Calculated properties

Q: What does r2SCAN molecular dynamics give for the recoil ejection of H from the surface of initially bare W(110), then modified (added H: 3.5 per nm²) (kick along the outward normal to the H atom, which has 3 H-W bonds to the surface and is outermost, 0.85 nm² cell at 0 K, one trajectory after a recoil of 3.352 eV)?
A: The H height change z(2.18 fs) − z(0) is 0.54 angstrom, the H height change z(4.72 fs) − z(0) is 1.07 angstrom, the H height change z(8.14 fs) − z(0) is 1.58 angstrom, the H height change z(12.28 fs) − z(0) is 2.01 angstrom and the H height change z(20.51 fs) − z(0) is 2.58 angstrom.